First-principles data

Formula, System, Functional, Remark, Fourth transition-state electronic energy relative to separated reactants (2×H transfer) [kJ/mol], Electronic energy change from the isolated reactants to the product complex [kJ/mol]
"reaction Si(SiH3)F2-SiH3 + HF2⁻ (Si-Si cleavage, aqueous, Si cluster model)", "6 extra explicit H2O, [etchant] = 1 M, associative pathway", ωB97M-V/SMD//B3LYP-D4, this method missed its lab check, -24.1, -183.6